First-principles data

At the rev-vdW-DF2 level, Si/Ti-terminated Ti5Si3(0001) with adsorbed H2O (remark: the program warned about an electronic state) shows a shortest O–Ti bond length between adsorbate and surface of 2.19 Å and a length of the O–H bond in the adsorbed state of 0.98 Å.